Computed values

Formula	Space group	Theory	Result
FeNiRh4Al2	P4/mmm	r2SCAN	zz component of the Fe electric-field-gradient tensor in its principal axis system -0.49 ×10²¹ V/m²; EFG asymmetry parameter η at the Fe site 0.00; zz component of the Ni electric-field-gradient tensor in its principal axis system -6.94 ×10²¹ V/m²; EFG asymmetry parameter η at the Ni site 0.00; abs(CQ) for Ni 27.2 MHz; frequency of the uppermost Ni NQR line 13.6 MHz
YZrCu2	P4/mmm	r2SCAN	zz component of the Y electric-field-gradient tensor in its principal axis system -5.63 ×10²¹ V/m²; EFG asymmetry parameter η at the Y site 0.00; zz component of the Zr electric-field-gradient tensor in its principal axis system 7.08 ×10²¹ V/m²; EFG asymmetry parameter η at the Zr site 0.00; abs(CQ) for Zr 30.1 MHz; frequency of the uppermost Zr NQR line 9.04 MHz
K2AgCuCl5	Cmc21	r2SCAN+U+rVV10	zz component of the Ag electric-field-gradient tensor in its principal axis system -6.79 ×10²¹ V/m²; EFG asymmetry parameter η at the Ag site 0.71; zz component of the Cu electric-field-gradient tensor in its principal axis system -12.1 ×10²¹ V/m²; EFG asymmetry parameter η at the Cu site 0.10; abs(CQ) for Cu 64.2 MHz; frequency of the uppermost Cu NQR line 32.2 MHz
MgTiNb	Cmme	r2SCAN	zz component of the Mg electric-field-gradient tensor in its principal axis system -0.60 ×10²¹ V/m²; EFG asymmetry parameter η at the Mg site 0.70; abs(CQ) for Mg 2.89 MHz; frequency of the uppermost Mg NQR line 0.803 MHz; zz component of the Ti electric-field-gradient tensor in its principal axis system -1.71 ×10²¹ V/m²; EFG asymmetry parameter η at the Ti site 0.90